According to DD-PBE0 on HSE06 geometries, the vacancy-B pair (V_Ga–B_Ga) in gallium monoarsenide (GaAs) (charge 0, spin 3/2, about Cs symmetry, nucleus: As with 1 B at 2.16 Å and 3 Ga at 2.49 Å, 3.47 Å from the atom with the most spin) (remark: the ground state is unsure; the isotropic part lacks core polarization) has an A_iso(⁷⁵As) of 22.3 MHz and a b(⁷⁵As) (anisotropic hf term, A∥ = a + 2b) of 5.34 MHz. According to DD-PBE0 on HSE06 geometries, the Si-As pair (Si_Ge–As_Ge) in rutile germanium(IV) oxide (charge 0, spin 1/2, about C2v symmetry, nucleus: As with 6 O at 1.94 to 1.95 Å, part of the defect and with the most spin) (remark: this charge is never the stable one; the isotropic part lacks core polarization) has an A_iso(⁷⁵As) of 8204 MHz and a b(⁷⁵As) (anisotropic hf term, A∥ = a + 2b) of -3.81 MHz.